Computed values

## monoclinic ZrO2 (P21/c), Si on Zr's site next to Ti on Zr's site, charge +1, spin 1/2, about C1 symmetry, nucleus: O with 1 Si at 1.67 Å and 2 Zr at 2.46 to 2.64 Å, 2.14 Å from the atom with the most spin
HSE06 results
remark: a lower, rearranged state exists
local p-channel spin population (PAW-sphere projection): 0.349 electrons

## rutile germania (P4_2/mnm), nearest-neighbor Al_Ge–Va_O pair, charge 0, spin 1/2, about C2v symmetry, nucleus: O with 3 Ge at 1.87 to 1.93 Å, 1.87 Å from the atom with the most spin
HSE06 results
remark: this charge is never the stable one
local p-channel spin population (PAW-sphere projection): 0.072 electrons

## theta-aluminum oxide (C2/m), nearest-neighbor F_O–F_O pair, charge +1, spin 1/2, on the O site with 3 Al at a mean 1.83 Å and the O site with 3 Al at a mean 1.79 Å, about C1 symmetry, nucleus: O with 4 Al at 1.79 to 2.00 Å, 3.27 Å from the atom with the most spin
HSE06 results
remark: this charge is never the stable one
local p-channel spin population (PAW-sphere projection): 0.023 electrons

## monoclinic hafnia (P2_1/c), nearest-neighbor N_O–Sc_Hf pair, charge -1, spin 1/2, on the O site with 4 Hf at a mean 2.20 Å, about C1 symmetry, nucleus: N with 3 Hf at 2.13 to 2.19 Å and 1 Sc at 2.53 Å, part of the defect and with the most spin
HSE06 results
remark: this charge is never the stable one
local p-channel spin population (PAW-sphere projection): 0.505 electrons